DFT results

* tetragonal La-Pt-Cd compound LaPt4Cd in #123: r²SCAN formation energy -0.7 eV per atom